Calculated properties

compound  case  method  Wiberg bond order between the central Si and the leaving O  IAO charge on the central Si atom [e]  intrinsic atomic orbital (IAO) charge of the departing oxygen [e]
INT2 for Si–O bond cleavage in SiF3-OSi(OH)3 (SiO2 cluster model) by aqueous HF2⁻  3 further explicit waters, etchant at 1 mol/L, associative path; at this point: adduct  ωB97M-V/SMD//B3LYP-D4  0.55  1.98  -1.04